{"compound": "Ni2AgAl3", "space_group": "P3m1, trigonal", "method": "r2SCAN", "average DOS within approximately ±0.2 eV of the Fermi level [states/eV per atom]": 0.403}
{"compound": "Hf2As", "space_group": "P-62m", "system": "(10-10) surface, 18.7 Å film", "method": "TASK", "average DOS within approximately ±0.2 eV of the Fermi level [states/eV per atom]": 0.464}
{"compound": "Zr3Ti3GeSi2", "space_group": "P-62m, hexagonal", "system": "(10-10) face, 6.1 Å slab", "method": "r2SCAN", "average DOS within approximately ±0.2 eV of the Fermi level [states/eV per atom]": 1.386}
{"compound": "Pd3Sn", "space_group": "I4/mmm, tetragonal", "system": "(100) face, 4.1 Å slab", "method": "r2SCAN", "average DOS within approximately ±0.2 eV of the Fermi level [states/eV per atom]": 0.523}
{"compound": "NbPt6Ni2", "space_group": "C2/m", "method": "PBEsol", "average DOS within approximately ±0.2 eV of the Fermi level [states/eV per atom]": 0.960}
{"compound": "In4GeS3", "space_group": "I4/mmm, tetragonal", "system": "(100) face, 8.4 Å slab", "method": "HSE06", "average DOS within approximately ±0.2 eV of the Fermi level [states/eV per atom]": 0.214}
{"compound": "Hf2Au3Cu", "space_group": "P4mm, tetragonal", "method": "optB88-vdW", "average DOS within approximately ±0.2 eV of the Fermi level [states/eV per atom]": 0.491}
{"compound": "DyAg2In", "space_group": "Fm-3m, cubic", "method": "PBEsol+SOC", "average DOS within approximately ±0.2 eV of the Fermi level [states/eV per atom]": 2.048, "largest atomic spin magnetic moment [μ_B]": 4.533, "highest atom-resolved orbital moment m_L in absolute value [μ_B]": 3.124}
{"compound": "TaNb5W2", "space_group": "I4/mmm", "system": "(100) surface, 4.6 Å film", "method": "PBEsol", "average DOS within approximately ±0.2 eV of the Fermi level [states/eV per atom]": 1.416}
{"compound": "CaAu3Zn3", "space_group": "P6_3/m, hexagonal", "system": "(0001) face, 10.5 Å slab", "method": "r2SCAN", "remark": "doubtful", "average DOS within approximately ±0.2 eV of the Fermi level [states/eV per atom]": 0.293}
{"compound": "Hf3N", "space_group": "P6322", "method": "PBEsol", "average DOS within approximately ±0.2 eV of the Fermi level [states/eV per atom]": 0.420, "modulus of rigidity (Hill average) [GPa]": 83.35, "E_VRH [GPa]": 213.7, "stiffness matrix element C11 [GPa]": 270.0, "stiffness matrix element C12 [GPa]": 116.7, "stiffness matrix element C13 [GPa]": 99.23}
{"compound": "LaRuPdSi2", "space_group": "I-4m2, tetragonal", "system": "(100) face, 6.2 Å slab", "method": "HSE06", "average DOS within approximately ±0.2 eV of the Fermi level [states/eV per atom]": 0.460}
{"compound": "YFeB", "space_group": "P4/nmm, tetragonal", "system": "(100) face, 5.3 Å slab", "method": "PBEsol", "average DOS within approximately ±0.2 eV of the Fermi level [states/eV per atom]": 0.702, "largest atomic spin magnetic moment [μ_B]": 0.009, "spin polarisation of the electronic states near the Fermi level [%]": 0.04}
{"compound": "WMo", "space_group": "Amm2", "system": "(010) surface, 4.4 Å film", "method": "r2SCAN", "remark": "doubtful", "average DOS within approximately ±0.2 eV of the Fermi level [states/eV per atom]": 0.855}
{"compound": "Ag4Cu", "space_group": "P4/nmm, tetragonal", "system": "(101) face, 11.3 Å slab", "method": "r2SCAN+D3(BJ)", "average DOS within approximately ±0.2 eV of the Fermi level [states/eV per atom]": 0.260}
{"compound": "HfTi2Si2", "space_group": "P4/mbm", "system": "(101) surface, 10.5 Å film", "method": "HSE06", "average DOS within approximately ±0.2 eV of the Fermi level [states/eV per atom]": 0.534}
{"compound": "Ca5Zn4Ga", "space_group": "P4/mmm", "system": "(101) surface, 10.6 Å film", "method": "PBEsol", "average DOS within approximately ±0.2 eV of the Fermi level [states/eV per atom]": 0.601}
{"compound": "LaFeIrSi2", "space_group": "I-4m2", "system": "(100) surface, 12.2 Å film", "method": "r2SCAN", "remark": "doubtful", "average DOS within approximately ±0.2 eV of the Fermi level [states/eV per atom]": 0.492, "spin polarisation of the electronic states near the Fermi level [%]": 1.14, "largest atomic spin magnetic moment [μ_B]": 2.543}
{"compound": "Mg2RhAu", "space_group": "P4/mmm, tetragonal", "system": "(110) face, 6.9 Å slab", "method": "MS-B86bl", "average DOS within approximately ±0.2 eV of the Fermi level [states/eV per atom]": 0.458}
{"compound": "Zr4NbN4", "space_group": "I4/m", "system": "(100) surface, 7.1 Å film", "method": "r2SCAN", "average DOS within approximately ±0.2 eV of the Fermi level [states/eV per atom]": 0.373}
{"compound": "Ta2Al", "space_group": "I4/mcm, tetragonal", "system": "(101) face, 17.8 Å slab", "method": "PBEsol", "average DOS within approximately ±0.2 eV of the Fermi level [states/eV per atom]": 0.691}
{"compound": "BaSc4Al5", "space_group": "P4/mmm, tetragonal", "system": "(101) face, 13.6 Å slab", "method": "rev-vdW-DF2", "average DOS within approximately ±0.2 eV of the Fermi level [states/eV per atom]": 0.701}
{"compound": "HfTiTaPd", "space_group": "P4mm, tetragonal", "system": "(110) face, 11.4 Å slab", "method": "r2SCAN", "average DOS within approximately ±0.2 eV of the Fermi level [states/eV per atom]": 1.053}
{"compound": "ScSe", "space_group": "P-6m2, hexagonal", "system": "(11-20) face, 16.3 Å slab", "method": "r2SCAN", "average DOS within approximately ±0.2 eV of the Fermi level [states/eV per atom]": 0.947}
{"compound": "BaPtZn", "space_group": "P-6m2", "system": "(11-20) surface, 17.5 Å film", "method": "PBEsol", "average DOS within approximately ±0.2 eV of the Fermi level [states/eV per atom]": 0.385}
{"compound": "Pd2In", "space_group": "Pnma, orthorhombic", "system": "(100) face, 8.4 Å slab", "method": "PBEsol", "average DOS within approximately ±0.2 eV of the Fermi level [states/eV per atom]": 0.452}
{"compound": "Rh3Pd", "space_group": "I4/mmm, tetragonal", "system": "(100) face, 5.7 Å slab", "method": "r2SCAN", "average DOS within approximately ±0.2 eV of the Fermi level [states/eV per atom]": 1.615}
{"compound": "CoNi2Al4", "space_group": "R-3m, rhombohedral", "method": "HISS", "average DOS within approximately ±0.2 eV of the Fermi level [states/eV per atom]": 0.127}
{"compound": "Ag4CuS2", "space_group": "R-3m, rhombohedral", "method": "PBEsol", "average DOS within approximately ±0.2 eV of the Fermi level [states/eV per atom]": 0.303}
{"compound": "Nb2Ni", "space_group": "I4/mcm, tetragonal", "system": "(100) face, 9.2 Å slab", "method": "LDA", "average DOS within approximately ±0.2 eV of the Fermi level [states/eV per atom]": 1.256}
{"compound": "SrRuGa", "system": "thin film exposing the (101) face, ~8 Å thick, indexed on the ordered crystal's axes", "method": "PBEsol", "remark": "doubtful", "average DOS within approximately ±0.2 eV of the Fermi level [states/eV per atom]": 0.533}
{"compound": "RhCo2", "space_group": "P4/nmm, tetragonal", "method": "optPBE-vdW", "average DOS within approximately ±0.2 eV of the Fermi level [states/eV per atom]": 1.331, "spin polarisation of the electronic states near the Fermi level [%]": -27.49, "largest atomic spin magnetic moment [μ_B]": 1.629}